First-principles data

Formula	Space group	Theory	Density [g/cm3]
trigonal SiAs4Te7	#164	rev-vdW-DF2	6.17